DFT results

compound  system  method  remark  result
Al-substituted rutile TiO₂ (16-f.u. supercell, 2 Al_Ti, 1 oxygen vacancy)  lowest arrangement found, (001) film at 0% biaxial strain, space group Fmm2  r2SCAN+rVV10  not checked against measurements  relative contribution of O orbitals to the VB edge 0.98; Ti contribution to the conduction band minimum 0.95; O contribution to the conduction band minimum 0.05
rutile TiO₂ codoped with 2 Al_Ti and 1 Mo_Ti per 8 f.u.  Imm2 symmetry, lowest in energy of the configurations tested, relaxed at zero stress  r2SCAN+rVV10  not checked against measurements  relative contribution of O orbitals to the VB edge 0.98; Mo contribution to the conduction band minimum 0.59; O contribution to the conduction band minimum 0.23; Ti contribution to the conduction band minimum 0.17
periodic (100) heterostructure of rutile-structured TiO₂ and HfO₂  alternating 5 and 1 cation planes, zero stress, space group P2  r2SCAN+rVV10  not checked against measurements; the rutile cell can't hold a distortion that may lower it  relative contribution of O orbitals to the VB edge 0.98; Ti contribution to the conduction band minimum 0.94
TiO₂ with a rutile-type crystal structure  (001) epilayer with +2% biaxial strain, sp. gr. I4̄  r2SCAN+rVV10  not checked against measurements; its symmetry isn't settled  relative contribution of O orbitals to the VB edge 0.95; relative contribution of Ti orbitals to the VB edge 0.05; Ti contribution to the conduction band minimum 0.96